Computed values

Crystal & Space group & Theory & Magnetic moment per atom [μB per atom] \\
\hline
CsCl-type YPd & - & DFT (PBE) & 0.00 \\
PbBiAsTe & P4/mmm & r2SCAN+rVV10 & 0.00 \\
MgTiAl2 & P4/mmm & DFT (PBEsol) & 0.00 \\
ZrP$_{2}$ & Pnma & DFT (r2SCAN) & 0.00 \\
La$_{6}$Pb$_{2}$HO & Fm$\bar{3}$m & DFT (PBEsol) & 0.00 \\
PdGeO$_{3}$ & Pmma & DFT (r2SCAN) & 0.00 \\
Ge$_{4}$Ir$_{4}$Sb$_{2}$S$_{7}$ & Cmc2$_{1}$ & DFT (PBEsol) & 0.00 \\
RbTaO$_{3}$ & R3m & hybrid DFT (HSE06) & 0.00 \\